DFT-LDA predicts that monoclinic YScGa4N6 in Cm has an electron band mass of 0.49 m0. DFT (PBE) predicts that orthorhombic LuY2Fe3Ge6 in Cmmm has a heat of formation of -0.51 eV/atom. DFT (PBEsol) gives Au3InSn4 in P-3m1 a unit cell dimension a of 4.376 Å, a lattice parameter c of 23.26 Å, a ρ of 10.16 g/cm³ and a mean NN distance of 2.834 Å. DFT (PBE) gives rhombohedral NiPt in R-3m (+2% biaxial strain parallel to (0001)) a volume per atom of 13.9 Å³/atom.